Calculations on MnHgCl₂ (space group No. 12) (ε_biax = +2.4% in the (010) plane, all other strains zero) with hybrid DFT (HSE06) (remark: doubtful: it relaxed to a cell whose proportions differ from the given one's by over 8%) yield a net moment of 0.00 μB per atom.